Calculated properties

| Crystal | Method | Result |
|---|---|---|
| oxygen on a monolayer of V on Nb(110) at -2% strain | PET-MAD (a learned potential) | O adsorption energy at 1/4 ML -6.53 eV; O adsorption energy from 1/4 to 1/2 ML -6.19 eV; O adsorption energy from 1/2 to 1 ML -5.40 eV; upright O vibration at 1/4 ML 467 cm⁻¹ |
| O adsorbed on monolayer V on Re(0001) | HSE06 (VASP) | O adsorption energy at 1/4 ML -6.62 eV |